DFT results

| formula | space group | system | functional | remark | electron effective mass [electron masses] |
|---|---|---|---|---|---|
| Ag<sub>2</sub>GeO<sub>4</sub>Pb | I222, No. 23 | - | r2SCAN | - | 0.72 |
| GeP | Cmc2<sub>1</sub>, No. 36 | - | r2SCAN+D3(BJ) | - | 0.32 |
| CdO<sub>3</sub>Sn | R32, No. 155 | at the lattice parameters of ZnSnO<sub>3</sub> | PBEsol | - | 0.21 |
| As<sub>4</sub>CoRh<sub>3</sub>S<sub>4</sub> | R3, No. 146 | - | PBEsol | - | 0.51 |
| Ca<sub>3</sub>HfO<sub>7</sub>Sn | I4mm, No. 107 | - | mBJ | - | 0.58 |
| S<sub>2</sub>Se<sub>3</sub>TeW<sub>3</sub> | Cm, No. 8 | - | r2SCAN+rVV10 | - | 0.59 |
| SbSe<sub>2</sub> | C2, No. 5 | - | rev-vdW-DF2 | doubtful | 0.26 |
| Al2BiSbO8 | Immm | - | PBEsol | - | 0.19 |
| GaO<sub>3</sub>Sc | P6<sub>3</sub>/mmc, No. 194 | - | PBEsol | - | 0.27 |
| As<sub>2</sub>CsO<sub>5</sub>Rb | P1, No. 1 | - | WC | - | 1.22 |
| C<sub>2</sub>H<sub>9</sub>N<sub>4</sub>O<sub>4</sub>P | Cc, No. 9 | under an applied pressure of 3 GPa | HSE06+D3 | doubtful | 3.36 |
| AgC<sub>2</sub>LiN<sub>2</sub> | R-3m, No. 166 | - | r2SCAN | - | 0.49 |
| AlLaCl6 | C2 | - | PBEsol | doubtful | 4.01 |
| Al<sub>4</sub>As<sub>4</sub>GaSb | I-4m2, No. 119 | - | SCAN | - | 0.14 |
| t-HfO<sub>2</sub> | - | - | rev-vdW-DF2 | - | 0.78 |
| AlBiO<sub>6</sub>Sr<sub>2</sub> | I4/m, No. 87 | - | MS2 | - | 0.35 |
| AgSc<sub>5</sub>Se<sub>8</sub> | I-4, No. 82 | - | mBJ | - | 1.01 |
| GeHfO<sub>8</sub>Si<sub>2</sub> | P3, No. 143 | under biaxial strain of -1.6% in the (0001) plane | PBEsol | - | 0.64 |
| Ba<sub>2</sub>NiO<sub>6</sub>Pt | P3m1, No. 156 | - | r2SCAN | - | 2.16 |
| Cl<sub>6</sub>Cs<sub>2</sub>HgPb | Fm-3m, No. 225 | uniaxial strain ∥ [111]: -1.2% | r2SCAN | doubtful | 0.29 |
| HgMg<sub>2</sub>SeTe<sub>2</sub> | C222, No. 21 | - | PBEsol | - | 0.07 |
| AgGaS<sub>2</sub> | P3m1, No. 156 | uniaxial strain ∥ [11-20]: -3% | PBEsol | doubtful: the cells may differ in a second way, such as a distortion that only some of them made, so their differences needn't come from the stated change | 0.32 |
| Hf<sub>2</sub>LuNbO<sub>8</sub> | I-4m2, No. 119 | - | AM05 | - | 1.07 |
| AgF<sub>6</sub>RbSi | P312, No. 149 | - | LDA | - | 0.63 |